Calculated properties

Compound  Case  Method  Remark  O 1s binding energy shift without final-state effects, relative to the O average in the defect-free film [eV]  Initial-state O 1s core-level binding energy shift relative to the same atom in the defect-free structure [eV]
amorphous In-Ga-Zn oxide (In:Ga:Zn = 1:1:2)  O atom (bonded to 1 In, 1 Ga and 1 Zn; 2.73 Å from the defect) at interstitial H (charge -1; as H on metal; nearest metals Ga at 1.6 Å, Ga at 2.4 Å, In at 2.4 Å, Zn at 2.5 Å and Zn at 3.2 Å)  DFT (r2SCAN)  not checked against measurements; a learned potential made the glass; usually not the lowest form at this charge; without the cell's charged background, about 0.2 eV higher per unit of positive charge; with the core hole its sign may differ  -0.56  0.14
non-crystalline In–Ga–Zn oxide with [In]:[Ga]:[Zn] = 5:1:3  O atom (bonded to 2 In and 1 Ga; 3.39 Å from the defect) at an O vacancy holding two H (charge +2; as one H on metal and a hydroxyl; the missing O was bonded to 3 In and 1 Zn; nearest metals In at 2.0 Å, In at 2.5 Å, In at 2.6 Å, Zn at 2.6 Å and In at 3.6 Å)  DFT (r2SCAN)  not checked against measurements; a learned potential made the glass; without the cell's charged background, about 0.2 eV higher per unit of positive charge; with the core hole its sign may differ  -0.26  0.32
non-crystalline In–Ga–Zn oxide with [In]:[Ga]:[Zn] = 4:2:3  O atom (bonded to 3 In and 1 Ga; 2.91 Å from the defect) at an O vacancy (charge +2; the missing O was bonded to 2 In, 1 Ga and 1 Zn; nearest metals Zn at 1.8 Å, Ga at 2.5 Å, In at 2.6 Å, In at 2.7 Å and Zn at 3.5 Å)  DFT (r2SCAN)  not checked against measurements; a learned potential made the glass; the structure isn't a minimum in HSE06; without the cell's charged background, about 0.2 eV higher per unit of positive charge; with the core hole its sign may differ  -0.03  -0.41
amorphous InGaZnO4 cooled from the melt at 270 K/ps  O atom (bonded to 4 Zn; 3.45 Å from the defect) at an O vacancy holding two H (charge +2; as one H on metal and a hydroxyl; the missing O was bonded to 1 In, 1 Ga and 2 Zn; nearest metals Ga at 1.8 Å, Zn at 2.1 Å, In at 2.3 Å, Zn at 2.5 Å and Zn at 3.3 Å)  DFT (r2SCAN)  not checked against measurements; a learned potential made the glass; without the cell's charged background, about 0.2 eV higher per unit of positive charge; with the core hole its sign may differ  0.08  -0.36
non-crystalline In–Ga–Zn oxide with [In]:[Ga]:[Zn] = 1:3:6  O atom (bonded to 1 Ga and 2 Zn; 1.82 Å from the defect) at an O vacancy holding two H (charge +2; as one H on metal and a hydroxyl; the missing O was bonded to 1 Ga and 3 Zn; nearest metals Ga at 1.7 Å, Zn at 2.0 Å, Zn at 2.1 Å, Zn at 2.4 Å and Ga at 3.3 Å)  DFT (r2SCAN)  not checked against measurements; a learned potential made the glass; includes a lasting rearrangement of the glass; without the cell's charged background, about 0.2 eV higher per unit of positive charge; with the core hole its sign may differ  0.33  0.60
non-crystalline In–Ga–Zn oxide with [In]:[Ga]:[Zn] = 3:1:2  O atom (bonded to 3 In and 1 Zn; to 3 In without the defect; 2.92 Å from the defect) at interstitial H (charge -1; as a hydroxyl; nearest metals Ga at 2.4 Å, In at 2.6 Å, Zn at 2.7 Å, In at 2.7 Å and In at 2.9 Å)  DFT (r2SCAN)  not checked against measurements; a learned potential made the glass; metals trap two of the electrons, and in HSE06 such forms are almost never as stable as charge +1; includes a lasting rearrangement of the glass; without the cell's charged background, about 0.2 eV higher per unit of positive charge; with the core hole its sign may differ  -0.02  0.29
non-crystalline In–Ga–Zn oxide with [In]:[Ga]:[Zn] = 2:1:3  O atom (bonded to 1 In and 2 Zn; 3.74 Å from the defect) at an O vacancy holding one H (charge -1; as H on metal; the missing O was bonded to 1 In, 2 Ga and 1 Zn; nearest metals Ga at 1.3 Å, In at 1.7 Å, Zn at 2.7 Å, Ga at 3.1 Å and Zn at 3.3 Å)  DFT (r2SCAN)  not checked against measurements; a learned potential made the glass; metals trap two of the electrons, and in HSE06 such forms are almost never as stable as charge +1; without the cell's charged background, about 0.2 eV higher per unit of positive charge; with the core hole its sign may differ  -0.64  0.21
non-crystalline In–Ga–Zn oxide with [In]:[Ga]:[Zn] = 2:2:1  O atom (bonded to 1 In and 2 Ga; 3.15 Å from the defect) at interstitial H (charge -1; as a hydroxyl; nearest metals Zn at 2.3 Å, Ga at 2.4 Å, Ga at 2.4 Å, In at 2.8 Å and In at 2.9 Å)  DFT (r2SCAN)  not checked against measurements; a learned potential made the glass; it may ionize in a larger cell; metals trap two of the electrons, and in HSE06 such forms are almost never as stable as charge +1; without the cell's charged background, about 0.2 eV higher per unit of positive charge; with the core hole its sign may differ  -0.08  -0.05
non-crystalline In–Ga–Zn oxide with [In]:[Ga]:[Zn] = 1:2:1  O atom (bonded to 1 In, 1 Ga and 1 Zn; to 1 In, 2 Ga and 1 Zn without the defect; 2.09 Å from the defect) at interstitial H (charge +1; as a hydroxyl; nearest metals Zn at 2.4 Å, In at 2.6 Å, In at 2.6 Å, Ga at 2.9 Å and Ga at 3.0 Å)  DFT (r2SCAN)  not checked against measurements; a learned potential made the glass; without the cell's charged background, about 0.2 eV higher per unit of positive charge; with the core hole its sign may differ  -0.48  -0.82
non-crystalline In–Ga–Zn oxide with [In]:[Ga]:[Zn] = 3:1:1  O atom (neighbours In at 2.07 Å (which has 4 O), In at 2.14 Å (6 O), In at 2.17 Å (6 O); 1.89 Å from the defect) at an O vacancy holding one H (charge +1; as H on metal; the missing O was bonded to 3 In; nearest metals In at 2.1 Å, In at 2.1 Å, In at 2.1 Å, Ga at 3.5 Å and In at 3.8 Å)  DFT (r2SCAN)  not checked against measurements; a learned potential made the glass; without the cell's charged background, about 0.2 eV higher per unit of positive charge; with the core hole its sign may differ  0.07  0.51
non-crystalline In–Ga–Zn oxide with [In]:[Ga]:[Zn] = 1:3:2  O atom (bonded to 2 Ga and 1 Zn; to 1 In, 2 Ga and 1 Zn without the defect; 1.71 Å from the defect) at an O vacancy holding two H (charge +2; as one H on metal and a hydroxyl; the missing O was bonded to 1 Ga and 3 Zn; nearest metals Ga at 1.7 Å, Zn at 2.1 Å, Zn at 2.2 Å, Zn at 2.7 Å and Ga at 3.0 Å)  DFT (r2SCAN)  not checked against measurements; a learned potential made the glass; includes a lasting rearrangement of the glass; without the cell's charged background, about 0.2 eV higher per unit of positive charge; with the core hole its sign may differ  0.29  0.29
amorphous In-Zn oxide (In:Zn = 1:1)  O atom (neighbours Zn at 1.93 Å (which has 4 O), Zn at 1.97 Å (3 O), In at 2.21 Å (5 O), In at 2.49 Å (5 O); 2.77 Å from the defect) at an O vacancy holding one H (charge -1; as H on metal; the missing O was bonded to 2 In and 1 Zn; nearest metals In at 1.6 Å, In at 1.8 Å, Zn at 2.3 Å, In at 3.2 Å and In at 3.3 Å)  DFT (r2SCAN)  not checked against measurements; a learned potential made the glass; the structure isn't a minimum in HSE06; it may ionize in a larger cell; metals trap two of the electrons, and in HSE06 such forms are almost never as stable as charge +1; without the cell's charged background, about 0.2 eV higher per unit of positive charge; with the core hole its sign may differ  0.21  0.36
non-crystalline In–Ga–Zn oxide with [In]:[Ga]:[Zn] = 2:1:2  O atom (bonded to 2 In and 1 Zn; 3.67 Å from the defect) at interstitial H (charge -1; as a hydroxyl; nearest metals Zn at 2.3 Å, Zn at 2.4 Å, In at 2.5 Å, In at 2.7 Å and In at 3.3 Å)  DFT (r2SCAN)  not checked against measurements; a learned potential made the glass; metals trap two of the electrons, and in HSE06 such forms are almost never as stable as charge +1; includes a lasting rearrangement of the glass; without the cell's charged background, about 0.2 eV higher per unit of positive charge; with the core hole its sign may differ  0.10  0.64
amorphous In-Ga-Zn oxide (In:Ga:Zn = 1:1:4)  O atom (bonded to 1 In, 1 Ga and 2 Zn; 3.58 Å from the defect) at interstitial H (charge -1; as a hydroxyl; nearest metals Zn at 2.4 Å, Zn at 2.4 Å, Ga at 3.1 Å, In at 3.4 Å and Ga at 3.4 Å)  DFT (r2SCAN)  not checked against measurements; a learned potential made the glass; metals trap two of the electrons, and in HSE06 such forms are almost never as stable as charge +1; without the cell's charged background, about 0.2 eV higher per unit of positive charge; with the core hole its sign may differ  0.46  -0.29